formula	symmetry	theory	calculated bandgap energy [eV]	measured
NaSbC2O6	#148	DFT-r2SCAN	3.62	-
SnMgS3	#148	DFT-HSE06	2.33	-
UNa2O4	#65	r2SCAN+rVV10	2.27	-
La3I	#187	r2SCAN+rVV10	0.00	-
NbOCl2	C2	DFT-HSE06	1.87	-
Al2GaAg2	#139	r2SCAN+rVV10	0.00	-
Na2CsPS4	#31	DD-RSH-CAM with spin-orbit coupling	5.21	-
BiNaSe2	#141	DFT-HSE06	0.91	-
V2Tl4O7	#164	evGW0	4.27	-
CsSiPTe	Cc	r2SCAN+rVV10	1.52	-
AlPO4	Cc	r2SCAN+rVV10	6.32	AlPO4 (phase not stated): optical gap 8.1 eV
CeSiO4	#141	r2SCAN+rVV10	1.89	-
MgBiO2Cl	#63	DFT-r2SCAN	3.83	-
AuCl	Cmme	optB86b-vdW	1.62	-
CaRbI3	#148	r2SCAN+rVV10	4.76	-
ZnC2N3	#2	DFT-HSE06	3.04	-